Calculated properties

Task: estimate the r²SCAN on HSE06 geometries result for the Si_C–V_C complex in 4H-SiC (P6_3mc, #186) (4H polytype, charge -1, spin 1/2, on the quasi-cubic site of C and the quasi-cubic site of C, about C1 symmetry, nucleus: C with 4 Si at 1.86 to 1.92 Å, 4.77 Å from the atom with the most spin) (remark: in a test radical the isotropic part was over 25% off the all-electron value).
Answer: isotropic ¹³C hyperfine coupling a 15.0 MHz and axial ¹³C hyperfine coupling b (A∥ = a + 2b) 3.25 MHz

Q: What does hybrid DFT (HSE06) give for O_C in diamond (C) (charge +1, spin 1/2, about C3v symmetry, nucleus: C with 3 C at 1.48 Å, with the most spin)?
A: The isotropic ¹³C hyperfine coupling a is 147 MHz, the axial ¹³C hyperfine coupling b (A∥ = a + 2b) is 78.8 MHz, the net spin on the atom (in its Voronoi cell) is 0.674 electrons, the net s spin on the atom (in its PAW sphere) is 0.035 electrons and the net p spin on the atom (in its PAW sphere) is 0.431 electrons.